Simulation summary

LiRhAl2 in Fm-3m, no. 225 / r2SCAN + SOC (remark: not checked against measurements) / ρ₀λ product (constant mean free path approximation) 8.43 ×10⁻¹⁶ Ω m²
adsorbate-free Ru (0001) facet, N atom (bonded to N and C, and to 2 Ru of the surface) of intact adsorbed benzotriazole, coverage 0.99 × 10¹⁴ cm⁻² / r2SCAN ΔSCF on r2SCAN+rVV10 geometries (remark: its lab check passed, but had no case like this) / N 1s core-level binding energy (CLBE, Fermi-level reference, aligned to one measured peak) 398.86 eV
gaseous SeHI, name: hydridoiodoselenium / PBE0-D3(BJ)//ωB97X-D3(BJ) (remark: not checked against measurements) / vertical ionization potential 8.83 eV / IP_ad 8.82 eV / adiabatic electron affinity (AEA) 1.96 eV
a Si dangling bond (backed by two O and one Si) near the interface of SiO2 on Si0.75Ge0.25(110) strained to Si, 1.4 Å into the amorphous SiO2 from interface 1, total charge 0, reaction: Si• + HF → Si-F + H / r2SCAN + harmonic transition-state theory (remark: one path at one site in one model; only H's modes are counted, with one too many at the saddle; no tunnelling; not checked against measurements) / k_H/k_D for the forward reaction at 125 °C 2.3 / k_H/k_D for the forward reaction at 400 °C 1.5 / KIE (k_H/k_D) of the reverse reaction at 125 °C 0.6 / KIE (k_H/k_D) of the reverse reaction at 400 °C 0.8
uncovered Pt(111) substrate, one impact of a neutral 6.8 eV Xe atom, angle to normal: 45°, impact parameters: 0.88 Å and 1.29 Å (two top-layer Pt atoms), slab temperature: 0 K / PBEsol molecular dynamics (remark: not checked against measurements; one trajectory, not a mean) / kinetic energy retained by the reflected xenon 2.88 eV / fraction of incident energy retained by the reflected Xe 42.3 %
the gas-phase reaction CrCl3 → CrCl2 + Cl / a collision-limit estimate on PBE0-D3(BJ) (remark: not checked against measurements) / upper limit of log10 k∞ (k∞ in s⁻¹) at 200 °C -15.1 / upper limit of log10 k∞ (k∞ in s⁻¹) at 300 °C -9.5 / upper limit of log10 k∞ (k∞ in s⁻¹) at 400 °C -5.6
non-crystalline HfO2 carrying 6.7 OH per nm² of surface, Cl atom (bonded to Mo, and to Hf of the surface; accepting an H bond from O) of intact adsorbed MoOCl4, coverage 0.84 × 10¹⁴ cm⁻² / HSE06 ΔSCF on r2SCAN+rVV10 geometries (remark: its lab check passed, but had no case like this; one small patch, and a learned potential made the glass; at best metastable, as a reacted form is lower; a bond of the surface opens) / Cl 2p3/2 binding energy (referenced to the vacuum level of the adsorbate-free surface, calibrated to one measured line) 203.31 eV
amorphous indium gallium oxide with an atomic In:Ga ratio of 1:5, O atom (bonded to 2 In and 2 Ga; 3.15 Å from the defect) at an O vacancy holding one H (charge +1; as H on metal; the missing O was bonded to 3 Ga; nearest metals Ga at 1.8 Å, Ga at 2.2 Å, Ga at 2.3 Å, Ga at 2.8 Å and Ga at 3.4 Å) / HSE06 on r2SCAN geometries (remark: such values missed their lab check; a learned potential made the glass) / NQCC C_Q for ¹⁷O -2.19 MHz
4H-silicon carbide, carbon–fluorine defect pair (C(i)–F(i)), 4H polytype, charge -2, spin 1/2, about Cs symmetry, nucleus: F with 4 Si at 1.91 to 2.05 Å, part of the defect, 2.39 Å from the atom with the most spin / HSE / Voronoi spin population of the atom 0.003 electrons / p-orbital spin population in the atom's PAW sphere 0.001 electrons
hydrogenated amorphous SiCN with 39 atomic percent hydrogen (simulated as Si36N22C28H54), reaction Si-N + HCl → Si-Cl + H-N of one molecule with one Si-N bond, at one 1.79 Å bond picked for a low product and as typical, with the attacked Si bonded to 4 N, and the leaving N to 3 Si at angles of 112° and 127° to the bond / PBE0-D3(BJ) on r2SCAN+rVV10 geometries (remark: the glass is a bond-switching model) / calculated zone-centre energy gap of the cell prior to the molecule's arrival 5.46 eV / calculated reactant-state energy gap of the cell at the Gamma point (molecule alongside) 5.48 eV / calculated Γ-point band gap of the product supercell 5.47 eV
dissociative electron ionisation of an isolated TiOF molecule giving neutral TiO, F⁺ and 2 outgoing electrons / r2SCAN-D4//ωB97X-D3(BJ) (remark: not checked against measurements; an electronic state is unsure) / thermodynamic threshold energy at 0 K 23.36 eV
non-crystalline In2O3, O atom (bonded to 3 In; 3.22 Å from the defect) at an O vacancy (charge +2; the missing O was bonded to 3 In; nearest metals In at 2.2 Å, In at 2.6 Å, In at 2.7 Å, In at 3.4 Å and In at 3.7 Å) / LAK on r2SCAN geometries (remark: such values missed their lab check; a learned potential made the glass; includes a lasting rearrangement of the glass) / NQCC C_Q for ¹⁷O 4.88 MHz
amorphous In-Ga-Zn-O (In:Ga:Zn = 1:1:2), Ga atom (neighbours O at 1.83, 1.83 and 1.85 Å; nearest metal Zn at 2.88 Å; 1.82 Å from the defect) with the most spin in its sphere at an O vacancy (charge +1; the missing O was bonded to 1 In and 2 Ga; nearest metals Ga at 1.8 Å, Ga at 1.8 Å, In at 2.3 Å, Zn at 3.1 Å and Ga at 3.4 Å) / r²SCAN (remark: a learned potential made the glass; this form is never the stable one in HSE06) / local s spin magnetization inside the PAW sphere 0.046 electrons / p-orbital spin population in the atom's PAW sphere 0.068 electrons / on-site d spin population (PAW sphere) 0.012 electrons
V_O defect in the interface region of Al2O3 on Al0.25Ga0.75N(0001), 0.8 Å from interface 1 into the amorphous Al2O3 layer, Ga-polar Al0.25Ga0.75N(0001) in contact with a-Al2O3, site with 2 Al, 1 Ga nearest neighbours / r²SCAN (remark: one site in one model; a metastable level in HSE06; a nearby site is lower; a lower state of another sort isn't counted; a lower structure may be missing; the same calculation in HSE06 missed its lab check) / trap energy E_T − E_V for the +2/+1 transition, with respect to the Al0.25Ga0.75N valence band 1.76 eV
gas-phase silylation WH2Cp2 + SiH2Cl2 → WH(SiHCl2)Cp2 + H2 / ωB97X-D3(BJ) / Δ‡S at 298 K and 1 bar (singlet PES, referenced to separated reactants) -178.5 J/(mol K) / ZPE correction to the singlet barrier height measured from the isolated reactants -1.7 kJ/mol
gas-phase dissociation nPrNH2 → nPr + NH2, parent molecule: propylamine / r2SCAN-D4//ωB97X-D3(BJ) (remark: not checked against measurements) / bond dissociation energy at 0 K 3.25 eV
hydrogen-terminated silicon (111) with one Si-H bond per top-layer atom, etch step (*Si)SiCl3 + H2O(g) → *SiH + SiCl3(OH)(g) (H2O breaking the last Si-Si back bond), A_cell = 1.15 nm² / transition-state theory on r2SCAN+rVV10 (remark: this method missed its lab check on barriers) / log10 of the elementary-step rate per free surface site in s⁻¹ from the gas at p = 1 Torr and T = 25 °C -23.1 / log10 of the elementary-step rate per free surface site in s⁻¹ from the gas at p = 1 Torr and T = 250 °C -12.2 / log10 of the elementary-step rate per free surface site in s⁻¹ from the gas at p = 1 Torr and T = 600 °C -6.2 / log base 10 of the per-second reaction rate constant of the adsorbed species at 25 °C -18.0 / log base 10 of the per-second reaction rate constant of the adsorbed species at 250 °C -6.0
non-crystalline InGaZnO4, O atom (neighbours Ga at 1.82 Å (which has 3 O), Ga at 1.84 Å (4 O), Zn at 1.99 Å (4 O); 3.09 Å from the defect) at an O vacancy (charge +1; the missing O was bonded to 1 In, 1 Ga and 2 Zn; nearest metals Ga at 1.9 Å, Zn at 2.0 Å, In at 2.5 Å, Zn at 2.6 Å and Zn at 3.3 Å) / r²SCAN (remark: not checked against measurements; a learned potential made the glass; it may ionize in a larger cell; this form is never the stable one in HSE06) / Fermi contact coupling A_iso of ¹⁷O -38.7 MHz / principal value of A(¹⁷O) with the smallest magnitude -31.8 MHz / ¹⁷O hyperfine coupling A_yy (intermediate-magnitude principal value) -32.2 MHz / largest-magnitude principal value of the ¹⁷O hyperfine tensor -52.1 MHz
reaction Ti(N(CH3)2)3Cp(g) + 2 SiH3N(CH3)2(g) → TiSi2(s) + 5 CH3NCH2(g) + 5/2 C2H4(g) + 3 H2(g) / RPBE//rev-vdW-DF2 (remark: this method missed its lab check, putting depositions too far uphill) / electronic energy change of the reaction, ΔE 5.01 eV / ΔG at 200 °C with each gas at 1 bar -0.84 eV / ΔG at 300 °C with each gas at 1 bar -1.92 eV / ΔG at 400 °C with each gas at 1 bar -3.00 eV
c-ZrO2 (110) slab in vacuum (Fm-3m, 8 cation layers), 2 H2O adsorbed on each surface per 36 Å² cell / PBEsol on r2SCAN+rVV10 geometries (remark: the same calculation in r2SCAN+rVV10 missed its lab check; the film left that phase as it relaxed, and what it became depends on the search; rough, as the bare film leaves this phase) / total-energy change on adsorption per H2O added to the pristine slab (negative if stabilizing) -1.637 eV
amorphous In-Ga-Zn-O (In:Ga:Zn = 5:1:6), O atom (bonded to 2 In, 1 Ga and 1 Zn at 1.86 to 2.34 Å), quenched structure 4, no defects / LAK on r2SCAN geometries (remark: such values missed their lab check; a learned potential made the glass) / NQCC C_Q for ¹⁷O -2.96 MHz
Ga in place of one Si atom 4.4 Å below the Co/Si-terminated CoSi(100) surface / r2SCAN+rVV10 on rescaled rev-vdW-DF2 geometries (remark: the same calculation in rev-vdW-DF2 missed its lab check on pure metals; the slab may have a lower magnetic state; the clean slab may be magnetic) / Ga-on-Si defect formation energy E_f (chemical potentials: gas-phase GaH3 − 3/2 H2 for Ga, elemental solid for Si) -0.78 eV
wurtzite GaN with Li on 4.17% of the cation sites and P on 4.17% of the cation sites, stress-free, one quasi-random Ga44Li2P2N48 cell / GGA-PBEsol (remark: not checked against measurements) / piezoelectrically stiffened longitudinal sound velocity along the c axis 7.90 km/s
polar orthorhombic ZrO2 (space group 29) with a cation-site C fraction of 3.12%, zero stress, one Zr31CO64 special quasirandom structure (SQS) / r²SCAN / mean static dielectric constant at fixed strain 25.0 / ε_a at fixed strain (static, long axis) 21.5 / κ along b (static, fixed strain) 25.9 / κ along the polar axis c (static, fixed strain) 27.6